Computed values

5-cation-layer free-standing (111) slab of cubic P-43m ZrO2, with 2 NH in place of 2 O per face in a 45 Å² surface unit cell / LDA on r2SCAN+rVV10 geometries (remark: not checked against measurements; the film left that phase as it relaxed, and what it became depends on the search; the bare film was held to its symmetry) / formation energy per NH replacing one O of the pristine slab, using NH3 and producing H2O (negative if favorable): 0.943 eV
Pca2_1 HfO2 (001) slab in vacuum (6 cation layers), 26 Å² surface cell, each face with 1 O replaced at 2 F per O, polar along [001], faces identified by polarization as cut / r2SCAN on r2SCAN+rVV10 geometries (remark: not checked against measurements; the film left that phase as it relaxed, and what it became depends on the search; rough, as the bare film leaves this phase) / E_sub per substitution of 2 F for one O on the pristine slab, using HF and producing H2O (negative when energetically favoured): -2.575 eV
isolated slab with 8 metal-atom layers built from bulk P42/nmc Hf0.5Zr0.5O2 in the (100) orientation, Miller indices referred to a 3.6 × 3.6 × 5.2 Å cell, alternating Hf and Zr planes, 1 O replaced by NH per 37 Å² cell on each surface / PBEsol on r2SCAN+rVV10 geometries (remark: not checked against measurements; the film left that phase as it relaxed, and what it became depends on the search; rough, as the bare film leaves this phase) / formation energy per NH replacing one O of the pristine slab, using NH3 and producing H2O (negative if favorable): 1.113 eV